First-principles data

Gallium replacing hafnium in hafnium zirconate (HfZrO4) in No. 7 (polar orthorhombic phase, Hf and Zr in alternate (001) planes, charge -2, spin 1/2, about C1 symmetry, nucleus: O with 2 Zr at 2.06 to 2.16 Å and 1 Hf at 2.09 Å, 2.67 Å from the atom with the most spin) was studied in DFT-HSE06 (remark: this charge is never the stable one; the sign means little, as η is near 1), where its ¹⁷O CQ equals -1.34 MHz and its quadrupole asymmetry parameter equals 0.97.

Interstitial N in β-Si3N4 in P63/m (charge +2, spin 1/2, about Cs symmetry, nucleus: N with 3 Si at 1.67 to 1.74 Å, 2.57 Å from the atom with the most spin) was studied in DFT-HSE06, where its isotropic part of the nitrogen-14 hyperfine tensor equals 10.7 MHz, its ¹⁴N anisotropic hyperfine constant b (A∥ = a + 2b) equals 4.25 MHz, its ¹⁴N nuclear quadrupole coupling constant equals -1.65 MHz, its quadrupole asymmetry parameter equals 0.15, its Voronoi atomic spin population ρ equals 0.073 electrons and its Ns↑ − Ns↓ in the atom's PAW sphere equals 0.005 electrons.

CH3CHCH on Co(0001) was studied in rev-vdW-DF2, where its minimum adsorbate–surface C–Co distance equals 1.92 angstrom, its minimum adsorbate–surface H–Co distance equals 1.79 angstrom, its maximum C-H bond length within the adsorbate equals 1.16 angstrom and its r_max(C–C), adsorbate-internal bonds equals 1.51 angstrom.

Within transition-state theory on r2SCAN+rVV10, the reaction O-H* + Ru(tmm)(CO)3 → O-Ru(CO)3(tmm·H)* (Ru(tmm)(CO)3 = tricarbonyl(trimethylenemethane)ruthenium) at a full inhibitor layer of trimethoxy(propyl)silane (bound by Si(nPr)(OMe)3 + H* → SiC5H13O2* + CH4O; 1.6 per nm²) on amorphous Ta2O5 with 4.7 OH per 100 Å² of surface (A = 1.27 nm², P = 10 Pa) (remark: not checked against measurements; a higher saddle may lie on the way; an unconfirmed saddle; one patch of a glass that a learned potential made; the product can fall back, so it assumes a further step that takes 1 s; the slab has a lower form; with estimated vibrations) is found to have a log10(r_net / s⁻¹) per site at 150 °C, competing reactions neglected of -9.9, a log10(r_net / s⁻¹) per site at 250 °C, competing reactions neglected of -8.9 and a log10(r_net / s⁻¹) per site at 350 °C, competing reactions neglected of -9.7.

Within rev-vdW-DF2//r2SCAN+rVV10, Mo(C6H6)2 on an amorphous Al2O3 film surface with [OH] = 7.2 nm⁻² (undissociated, 0.90 molecules/nm²) (remark: not checked against measurements; one small patch, and a learned potential made the glass; the surface is metastable, as it has a lower form) is found to have an adsorption energy, negative when adsorption is favourable of -0.81 eV.

the binding of Cl⁻ to [PtCl4(H2O)2] in water to give [PtCl5(H2O)]⁻ and H2O was studied in r2SCAN-D4/SMD//B3LYP-D4 with 12 explicit outer waters (remark: the same calculation in ωB97M-V/SMD missed its lab check; the method's mean absolute error on like measurements is 1.9 log units), where its log₁₀ K_bind (25 °C) equals 0.9.

an isolated pair of neutral Ta and Ir atoms (lowest electronic state found, the interaction energy over the bare nuclei's repulsion) was studied in scalar-relativistic r2SCAN (remark: not checked against measurements; lacks spin-orbit coupling, which matters here), where its screening function Φ(R = 1.1 Å) equals 0.00224, its screening function Φ(R = 1.2 Å) equals 0.00146, its screening function Φ(R = 1.3 Å) equals 0.000922, its screening function Φ(R = 1.4 Å) equals 0.000552, its screening function Φ(R = 1.5 Å) equals 0.000299 and its screening function Φ(R = 1.6 Å) equals 0.000127.

the gas-phase reaction HfCpCl3 + cyclo[NHSiH2NHSiH2] → Hf(cyclo[NSiH2NHSiH2])CpCl2 + HCl (second reactant: a molecular model of a silazane ring of two Si; surface modeled: silicon nitride) was studied in PW6B95-D3(BJ)//ωB97X-D3(BJ) (remark: not checked against measurements; the saddle lies below the separated products; a structure keeps a stray imaginary mode; a lower saddle may exist), where its enthalpy barrier at 298 K with respect to the free reactants on the singlet potential energy surface equals 50.1 kJ mol⁻¹.

the dissociation of adsorbed CH3CH2CH into adsorbed CH3CH2C and H on Ni(111) was studied in RPBE//rev-vdW-DF2 (remark: not checked against measurements), where its ΔEr (each adsorbed species calculated separately) equals -0.57 eV.

An O atom (of a hydroxyl; neighbours In at 2.13 Å (which has 6 O), In at 2.16 Å (5 O), Ga at 2.28 Å (6 O); H at 0.985 Å; 0.99 Å from the defect) at interstitial H (charge +1; as a hydroxyl; nearest metals In at 2.6 Å, Ga at 2.8 Å, In at 2.8 Å, Ga at 3.0 Å and Ga at 3.0 Å) in amorphous ternary oxide containing indium and gallium in a mole ratio of 1 to 1 (1 eV line broadening, absolute energy scale set by the measured peak of ZnO) was studied in LAK with a full core hole on r2SCAN geometries (remark: such values missed their lab check; a learned potential made the glass), where its oxygen K-edge photoabsorption onset (defined by σ reaching 0.25 Mb) equals 533.49 eV, its E_centroid (O K-edge XAS, 528–548 eV) equals 539.70 eV, its O K-edge NEXAFS peak position (1st of 4) equals 534.8 eV, its O K-edge absorption peak energy (2nd of 4 peaks) equals 537.2 eV, its photon energy at the 3rd of 4 O K-edge absorption maxima equals 540.0 eV and its location of the 4th of 4 maxima in the O K-edge absorption cross-section equals 544.5 eV.

Within HSE06 (relaxed in HSE06), interstitial O in loosely packed, low-density amorphous InGaZnO4 (5.24 g/cm³) (site that at defect charge 0 hosts a peroxo group, with two O–In bonds of 2.15 and 2.43 Å from one O and two of 2.15 and 2.23 Å from the other) (remark: a learned potential made the glass; not checked against measurements, and a related check on crystals missed; the RPA puts such levels lower in energy; one site in one model; includes a lasting rearrangement of the glass) is found to have a (0/2-) charge transition level below the CBM of 1.15 eV.

Within r2SCAN + one-dimensional multiphonon theory with HSE06 coupling, zirconium replacing aluminum in 2H-aluminium nitride (total magnetization (μB): 0 for q = +1, 1 for q = 0) (remark: from an extrapolated curve; other routes probably dominate; such values missed their lab check badly, and real capture can be far faster) is found to have a σn (direct multiphonon, 300 K, q = +1) of 8.3e-16 cm².

The reaction MoO2Cl2 → MoOCl2* + O* at a full inhibitor layer of ethanol (bound by EtOH → C2H5O* + ½ H2; 5.9 per nm²) on clean Mo(110) surface (in-plane cell area 1.54 nm²) was studied in r2SCAN+rVV10 (remark: not checked against measurements; the inhibitors move aside, over an unknown barrier), where its ΔEr for forming the adsorbed products from the non-interacting reactants equals -4.29 eV.

the reaction Al(CH3)2Cl2* → Al(CH3)Cl2* + CH3* on Al/Ni-terminated NiAl(110) was studied in r2SCAN+rVV10//rev-vdW-DF2 (remark: the same calculation in rev-vdW-DF2 missed its lab check; an earlier saddle may be higher; only an estimate, as no saddle converged), where its barrier height from the adsorbed reactant to the transition state equals 0.79 eV.

Within LC-ωPBE-D3(BJ)/SMD//B3LYP-D4, the aqueous cleavage of the Si-O bond of Si(OH)2-O in the ring Si(OH)2O(Si(OH)2O)2 (a cluster model of strained SiO2) by HF2⁻ (3 further explicit waters, etchant at 1 mol/L, associative path) (remark: this method missed its lab check) is found to have a ΔG(separated reactants → reactant complex) at 25 °C of -13.7 kJ mol⁻¹, a G(TS1) − G(separated reactants) for Si–F formation at 25 °C of 35.6 kJ mol⁻¹, a ΔG(separated reactants → intermediate adduct) at 25 °C of 25.8 kJ mol⁻¹, a G_rel of transition state 2 (H transfer and Si–O bond rupture, 25 °C, zero at the isolated reactants) of 34.6 kJ mol⁻¹ and a Gibbs energy ΔG of the post-reactive complex relative to the reactants at infinite separation (25 °C) of 0.0 kJ mol⁻¹.

interstitial hydrogen in amorphous Ga2O3 (model 8 (180 atoms/cell)) was studied in DD-PBE0 + transition-state theory with r2SCAN prefactors (remark: a learned potential made the glass; the activation energy is too high, to judge by measurements), where its Ea of defect diffusion in charge state +1, 100–400 °C equals 1.28 eV and its log₁₀(D₀ / cm² s⁻¹) for charge state +1, 100–400 °C equals -1.9.

Within HISS, oxygen vacancy near the Al2O3/Al0.25Ga0.75N(0001) interface (1.1 Å into amorphous Al2O3 from interface 2 (N face, (000-1), of Al0.25Ga0.75N), site bonded to 3 Al) (remark: one site in one model; one charge is only metastable; the glass itself may hold the carrier; the defect moves or rebonds away from this site; not converged with the cell's size; the same calculation in HSE06 missed its lab check) is found to have a Fermi level position above the Al0.25Ga0.75N VBM where the stable charge state changes between -1 and -2 of 4.86 eV.

Within transition-state theory on rev-vdW-DF2//r2SCAN+rVV10, isopropanol adsorbed on amorphous SiO2 with 4.1 OH per nm² (1.45 nm² cell) (remark: not checked against measurements; one patch of a glass that a learned potential made; the slab has a lower form) is found to have an Arrhenius E_des for intact molecular desorption at 250 °C of 0.95 eV, a log10 k_des (k_des in s⁻¹) for desorption of the intact molecule at 150 °C of 5.9, a log10 k_des (k_des in s⁻¹) for desorption of the intact molecule at 250 °C of 8.1, a log10 k_des (k_des in s⁻¹) for desorption of the intact molecule at 350 °C of 9.6 and a log10 k_des (k_des in s⁻¹) for desorption of the intact molecule at 450 °C of 10.6.

Within DFT (LDA), In/Nb-codoped HfO2 in the antipolar Pbca phase, 3.12 cation% In and 3.12 cation% Nb (fully relaxed, single Hf30InNbO64 SQS) (remark: not checked against measurements) is found to have a minimum pseudocubic lattice parameter of 4.948 angstrom, a pseudocubic lattice parameter bpc, with apc ≤ bpc ≤ cpc of 5.002 angstrom and a longest edge of the pseudocubic cell of 5.176 angstrom.

Within PBE0-D3(BJ) on r2SCAN+rVV10 geometries, the reaction Si-O + H2 → Si-H + H-O of one molecule with one Si-O bond in HfSiO4 in the amorphous state (at one 1.59 Å bond chosen for a low-energy saddle point, where the Si under attack has 4 O neighbours and the leaving O has 1 Si and 1 Hf, its other bond lying at 103° to this one) (remark: not checked against measurements; a learned potential made the glass; the search is unsure in glasses with a metal) is found to have a pre-reactive complex energy relative to the separated reactants (free molecule and empty glass) of 0.00 eV.

Se on O's site in bixbyite In2O3 in Ia-3 was studied in DFT-HSE06 (remark: the host's gap may be too narrow), where its (4+/2+) charge transition level above the VBM equals 1.13 eV, its (4+/2+) charge transition level below the CBM equals 1.48 eV, its (2+/0) charge transition level above the VBM equals 1.68 eV and its (2+/0) charge transition level below the CBM equals 0.93 eV.

the gas-phase oxidative addition Ru(PhEt) + HCl → RuH(PhEt)Cl (PhEt: ethylbenzene) was studied in collision theory for hard spheres 5 Å across (remark: not checked against measurements; no saddle was found, and the real rate may be far lower; needs a change of spin, so may be far slower; may be far slower at low pressure), where its upper limit on log10 of the high-pressure limiting rate coefficient in cm³ molecule⁻¹ s⁻¹ for the singlet channel at 100 °C equals -9.4, its upper limit on log10 of the high-pressure limiting rate coefficient in cm³ molecule⁻¹ s⁻¹ for the singlet channel at 200 °C equals -9.4, its upper limit on log10 of the high-pressure limiting rate coefficient in cm³ molecule⁻¹ s⁻¹ for the singlet channel at 300 °C equals -9.3 and its upper limit on log10 of the high-pressure limiting rate coefficient in cm³ molecule⁻¹ s⁻¹ for the singlet channel at 400 °C equals -9.3.

Within HSE06 + Boltzmann transport with a constant mean free path, BaPd in No. 63 (at the r2SCAN equilibrium geometry, lattice constants ordered a < c < b) (remark: the same calculation in r2SCAN missed its lab check; this method found a gap on its coarse mesh, which may be false; the mean Hall coefficient's sign depends on the scattering that is assumed; so anisotropic that a polycrystal's value can lie far from the mean) is found to have a low-field Hall coefficient R0 for H ∥ a at T = 295 K of 11.9 ×10⁻¹⁰ m³/C, an ordinary low-field Hall coefficient RH for B ∥ b at 295 K (negative for electrons) of 66.7 ×10⁻¹⁰ m³/C, an ordinary Hall resistivity per unit field ρH/B at 295 K for weak B along c (negative for electron-like conduction) of -124 ×10⁻¹⁰ m³/C and an ordinary RH at 295 K (low-field limit, directional average, negative if electron-like) of -15.1 ×10⁻¹⁰ m³/C.

an isolated Ar⁰–Sc⁰ atom pair (lowest-energy state found, zero impact parameter, as a function of c.m. collision energy) was studied in scalar-relativistic PBE0 (remark: not checked against measurements), where its classical turning point at 1000 eV equals 0.4709 angstrom and its classical turning point at 3000 eV equals 0.3067 angstrom.

an M-phase (P21/c) HfO2 (011) film with 8 layers of metal ions and vacuum on both sides (NH3 uptake: 1 per 37 Å² per face) was studied in one-shot HSE06 on r2SCAN+rVV10 orbitals and geometries (remark: not checked against measurements; sensitive to the arrangement of H; the k-mesh can miss a band edge), where its ionization energy averaged over both surfaces equals 6.75 eV, its depth of the conduction band minimum below the vacuum level, averaged over both faces equals 1.02 eV and its computed bandgap (counting any surface states) equals 5.7 eV.

Oxygen in an interstitial position in cadmoselite (cadmium(II) selenide) (μi = μi(pure element) for every species) was studied in r2SCAN+rVV10 with HSE06 band edges (remark: a lower state may be missing; not checked against measurements), where its formation energy with the Fermi level at midgap equals 0.12 eV and its q minimizing the formation energy E_f(q) at EF = Eg/2 above the VBM equals 0.00 e.

Within PBEsol (partly with r2SCAN force constants) + T-matrix and Boltzmann transport, antimony replacing phosphorus in zinc-blende aluminum monophosphide in No. 216 (defect conc. 1E20/cm³, charge 0) (remark: the same calculation in r2SCAN missed its lab check) is found to have an average inverse relaxation time for phonon-defect scattering at 1 THz of 0.70 ns⁻¹, an average inverse relaxation time for phonon-defect scattering at 1.5 THz of 7.1 ns⁻¹, an average inverse relaxation time for phonon-defect scattering at 2 THz of 100 ns⁻¹, an average inverse relaxation time for phonon-defect scattering at 3 THz of 83 ns⁻¹, an average inverse relaxation time for phonon-defect scattering at 4 THz of 71 ns⁻¹ and an average inverse relaxation time for phonon-defect scattering at 6 THz of 59 ns⁻¹.

the gas-phase dissociation AlMe3(AsH3)⁻ (in loosely held pieces) → AlMe2(AsH3) + CH3⁻ was studied in ωB97M-V//ωB97X-D3(BJ) (remark: not checked against measurements), where its reaction energy for dissociation at 0 K equals 4.06 eV.

Within ωB97M-V/SMD//B3LYP-D4 with no outer waters, aqueous C2H10N2²⁺ (singlet, protonated at amine N ×2; ligand, in any protonation state: ethylenediamine) is found to have an E(HOMO) of -13.048 eV, an E_LUMO (possibly a diffuse state) of 0.989 eV, a solvation free energy (continuum model) of -981.4 kJ mol⁻¹ and a dipole moment μ about the centre of mass of 0.00 D.

non-polar orthorhombic Hf0.5Zr0.5O2 (space group Pbcn) co-doped with 12.5 cat.% Ga and 12.5 cat.% Ta (fully relaxed, single Hf12Zr12Ga4Ta4O64 SQS) was studied in DFT-r2SCAN (remark: not checked against measurements), where its minimum pseudocubic lattice parameter equals 4.879 angstrom, its pseudocubic lattice parameter bpc, with apc ≤ bpc ≤ cpc equals 5.158 angstrom and its longest edge of the pseudocubic cell equals 5.692 angstrom.

Within PBEsol (partly with r2SCAN force constants) + T-matrix and Boltzmann transport, silver replacing gallium in wurtzite gallium mononitride in No. 186 (defect charge -2, conc. 1E20 cm-3, temp. 300 K, relaxation-time approx., w/o free-carrier scattering) (remark: the same calculation in r2SCAN missed its lab check on dopants that give free carriers; the defect's scattering is probably a little low) is found to have a 50% accumulation frequency of the lattice thermal conductivity of 2.2 THz and a mean free path below which phonons carry 50% of the heat of 250 nm.

Within r2SCAN+rVV10, F2 on mono-Cl-terminated Si(100)-(2×1), both dimer atoms carrying one Cl each (coverage 0.85 per nm², reacted: split into 2 × F (on Si), 1 F-F bond opened) (remark: not checked against measurements; other products may be lower) is found to have an E_ads for reactive adsorption from the gas phase (negative if exothermic) of -6.95 eV.